Al11NO15 [P1] was studied in r2SCAN meta-GGA, where its volume equals 9.2 Å³ per atom.

Within r2SCAN meta-GGA, TaPt2 [Cmcm] is found to have an energy of formation of -0.82 eV per atom.